Calculated properties

Se2 Te1, freestanding sheet by SCAN+rVV10 => E_vac − E_VBM 5.85 eV
CuBiO2 in C2/m, (010) surface, 9.0 Å film by vdW-DF2 => E_vac − E_VBM 4.81 eV
AlPSe3 in R3, sheet, 4 layers by vdW-DF3-opt2 (remark: doubtful) => E_vac − E_VBM 4.20 eV
Cl1 H1 Ni1 O1 in #186, (11-20)-oriented surface, 8.3 Å thick film by PBEsol => E_vac − E_VBM 6.02 eV
Br1 Cl2 Li1 Mg1 in #11, (010)-oriented surface, 5.6 Å thick film by r2SCAN => E_vac − E_VBM 7.38 eV
S2 Sb4 Se1 Te3 in #8, freestanding sheet, 2 monolayers by PBEsol+D3(BJ) (remark: doubtful) => E_vac − E_VBM 5.98 eV
Hg3Zn2Te5 in Imm2, (010) surface, 11.2 Å film by HSE06 => E_vac − E_VBM 5.43 eV
Cd1 Hg2 S4 Zn1 in #156, (11-20)-oriented surface, 8.1 Å thick film by HSE06 => E_vac − E_VBM 6.41 eV
ScGa2N3 in Cmc21, (010) surface, 8.6 Å film by HSE06 => E_vac − E_VBM 6.05 eV
CsAgCl2, (001) film, about 11 Å thick, with Cu for the outermost Ag by PBEsol => E_vac − E_VBM 4.15 eV
Ag2 Cr2 Mn1 S6 in #12, (010)-oriented surface, 10.2 Å thick film by WC => E_vac − E_VBM 4.89 eV
Lu1 O4 V1, (001)-oriented slab, slab thickness of about 8 Å, surface indexed in the ordered cell by HSE06 => E_vac − E_VBM 8.44 eV